Computed values

formula, case, theory, remark, result
"TiN(111) covered by a complete O layer continuing the N sublattice, with H on one third of the O atoms", "reaction C5H13O3Si* + H2O → C5H14O3Si + OH* at a full inhibitor layer of trimethoxy(propyl)silane (bound by Si(nPr)(OMe)3 + H* → SiC5H13O2* + CH4O; 1.8 per nm²), 10 Pa gas pressure, 1.62 nm² cell", transition-state theory on r²SCAN+rVV10, this method missed its lab check on layers' densities and losses; a higher saddle may lie on the way, Arrhenius parameter Ea for the rate constant from the adsorbed state at 250 °C 2.40 eV; base-10 logarithm of the Arrhenius A factor for reaction from the adsorbed precursor state in s⁻¹ at 250 °C 12.3; log10(k/s⁻¹) from the adsorbed state at 250 °C -10.9; common logarithm of the rate coefficient for the reverse process (per second) at 250 °C -8.9; log10 γ (γ = reaction probability per collision) at 250 °C -20.7
"amorphous HfO2 with 6.7 OH per nm², carrying the product of Mo(CO)6 → Mo(CO)5* + CO", "H2 adsorbed, 1.19 nm² cell", transition-state theory on HSE06-D3(BJ)//r²SCAN+rVV10, not checked against measurements; one patch of a glass that a learned potential made, log10 of the rate coefficient for molecular desorption in s⁻¹ at 150 °C 12.8; log10 of the rate coefficient for molecular desorption in s⁻¹ at 250 °C 12.9; log10 of the rate coefficient for molecular desorption in s⁻¹ at 350 °C 13.0; log10 of the rate coefficient for molecular desorption in s⁻¹ at 450 °C 13.0